DFT results

| crystal | space group | system | method | remark | isotropic hyperfine interaction a_iso with platinum-195 [MHz] |
|---|---|---|---|---|---|
| rutile SnO₂ | P4₂/mnm | Pt_Sn, charge +1, spin 1/2, about D2h symmetry, nucleus: Pt with 6 O at 1.94 to 2.00 Å, part of the defect and with the most spin | HSE06 | transition-metal guests' couplings missed their lab check; much of the isotropic part may be the PAW potential's error; the orbital term is left out, and may be large | -562 |
| cubic C | Fd-3m | Pt_C, charge +1, spin 1/2, about C3v symmetry, nucleus: Pt with 7 C at 1.86 to 2.52 Å, part of the defect, 1.86 Å from the atom with the most spin | HSE06 | transition-metal guests' couplings missed their lab check; much of the isotropic part may be the PAW potential's error; the orbital term is left out, and may be large | -178 |
| GaP (gallium phosphide) | - | Pt_Ga, charge +1, spin 1, about Cs symmetry, nucleus: Pt with 4 P at 2.31 to 2.34 Å, part of the defect and with the most spin | r2SCAN on HSE06 geometries | transition-metal guests' couplings missed their lab check; the ground state is unsure; much of the isotropic part may be the PAW potential's error; the orbital term is left out, and may be large; in a test radical the isotropic part was over 25% off the all-electron value | -404 |
| GaAs (gallium arsenide) | - | Pt_Ga, charge +1, spin 1, about Cs symmetry, nucleus: Pt with 4 As at 2.42 to 2.44 Å, part of the defect and with the most spin | r2SCAN on HSE06 geometries | transition-metal guests' couplings missed their lab check; the ground state is unsure; sensitive to the k-mesh; much of the isotropic part may be the PAW potential's error; the orbital term is left out, and may be large; in a test radical the isotropic part was over 25% off the all-electron value | -354 |